Computed values

Q: What does r2SCAN+rVV10 give for the short-circuited Mo(110)/Pca2_1-HfO2(001)/Mo(110) heterostructure (8 cation planes thick, bcc Mo strained to fit the film, abrupt single-domain model, polarization counted from cubic fluorite, with 1/2 N added for each outermost cation at its top interface, polarized toward the top interface, planes counted from the interface that the polarization points away from) (remark: not checked against measurements)?
A: The LDOS at E_F (cation plane 1) is 0.11 per eV per cation, the LDOS at E_F (cation plane 2) is 0.0059 per eV per cation, the LDOS at E_F (cation plane 3) is 0.00033 per eV per cation, the LDOS at E_F (cation plane 4) is 2.4e-05 per eV per cation, the LDOS at E_F (cation plane 5) is 4.2e-05 per eV per cation and the LDOS at E_F (cation plane 6) is 0.00054 per eV per cation.

Q: What does r2SCAN+rVV10 give for a polar o-phase (Pca21) Hf0.5Zr0.5O2 (001) layer between two grounded Si-terminated CoSi2 (001) contacts (8 cation planes thick, ordered alloy, fluorite-type CoSi2 strained to fit the film, abrupt single-domain model, polarization counted from cubic fluorite, with 1/2 O removed for each outermost cation at its top interface, polarized away from the top interface, planes counted from the interface that the polarization points away from) (remark: not checked against measurements; the electrode is strained by up to 5.1%)?
A: The LDOS at E_F (cation plane 1) is 0.11 per eV per cation, the LDOS at E_F (cation plane 2) is 0.014 per eV per cation, the LDOS at E_F (cation plane 3) is 0.00048 per eV per cation, the LDOS at E_F (cation plane 4) is 2.5e-05 per eV per cation, the LDOS at E_F (cation plane 5) is 3.1e-05 per eV per cation and the LDOS at E_F (cation plane 6) is 0.00040 per eV per cation.

Q: What does r2SCAN+rVV10 give for a zero-bias junction of w-Al0.67Sc0.33N(0001) with Ti-terminated TiN(111) on both sides (8 cation planes thick, ordered alloy with zigzag chains of the rarer cation, rock-salt TiN strained to fit the film, single domain, with 1/3 O added for each outermost cation at its top interface, polarized away from the top interface, planes counted from the interface that the polarization points away from) (remark: not checked against measurements; the electrode is strained by up to 5.6%; an interface reacted)?
A: The LDOS at E_F (cation plane 1) is 0.19 per eV per cation, the LDOS at E_F (cation plane 2) is 0.089 per eV per cation, the LDOS at E_F (cation plane 3) is 0.0078 per eV per cation, the LDOS at E_F (cation plane 4) is 0.00045 per eV per cation, the LDOS at E_F (cation plane 5) is 0.00026 per eV per cation and the LDOS at E_F (cation plane 6) is 0.0012 per eV per cation.